DFT results

formula, symmetry, case, method, remark, result
monoclinic HfO2, P21/c, "Ba on Hf's site next to C on O's site, charge +1, spin 1/2, on the O site with 3 Hf at a mean 2.08 Å, about C1 symmetry, nucleus: O with 1 C at 1.42 Å and 3 Hf at 2.21 to 2.35 Å, 1.42 Å from the atom with the most spin", HSE06, this charge is never the stable one, isotropic ¹⁷O hyperfine constant A_iso -13.3 MHz; uniaxial hyperfine constant b of the oxygen-17 nucleus (A∥ = a + 2b) -14.2 MHz; ¹⁷O C_Q -7.51 MHz; quadrupolar asymmetry parameter η_Q 0.50; site spin magnetisation (Voronoi-cell integration) 0.085 electrons; s-orbital spin population in the atom's PAW sphere 0.002 electrons
layered hexagonal (held flat) GaN with Be on 8.33% of the cation sites and Si on 8.33% of the cation sites, -, "stress-free, one quasi-random Ga40Be4Si4N48 cell", r2SCAN+rVV10, -, "effective coordination number (ECN) of N 3.3; d_mean(N), bond length 1.883 Å"